DFT results

* cerium-doped HfO2 in the polar Pca2_1 phase, Ce on 6.25% of cation sites, Hf30Ce2O64 SQS supercell, one configuration, matched to the polar phase's (111) plane at -3% biaxial strain, own lowest-energy orientation: r²SCAN+rVV10 effective coordination number of Ce 6.7, mean bond length of Ce 2.242 Å, effective coordination number of Hf 6.8, mean bond length of Hf 2.111 Å, effective coordination number of O 3.4, mean bond length of O 2.116 Å